Calculations on neutral antisite phosphorus on the arsenic sublattice (P(As)) (site 1 of 2) in Y8As4PSe3 (R-3m) (32-atom cell) with DFT-HSE06 yield a DOS within ~0.4 eV of E_F of 0.254 states/eV per atom.
With r2SCAN+SOC, we obtain for a neutral Zn-on-Au antisite in RuAuZn2 (P4/mmm) (32-atom cell) a DOS within ~0.4 eV of E_F of 0.369 states/eV per atom.